Simulation summary

crystal; space group; theory; result
InGa5B2P8; R3m, No. 160; PET-OMat-S (machine-learned potential); "Hill-averaged shear modulus GH 49.10 GPa; E_Hill 122.8 GPa; elastic constant C11 142.3 GPa; elastic constant C12 47.33 GPa; elastic constant C13 43.01 GPa; elastic constant C33 194.5 GPa"
Au2SiSe3; Cmc2_1, No. 36; PET-OMAD-S (machine-learned potential); "Hill-averaged shear modulus GH 9.56 GPa; E_Hill 24.29 GPa; Poisson's ratio (Hill) 0.271; polycrystalline longitudinal elastic wave velocity vl 2.031 km s⁻¹; shear sound speed (polycrystalline) 1.139 km s⁻¹; θD^el 129.5 K"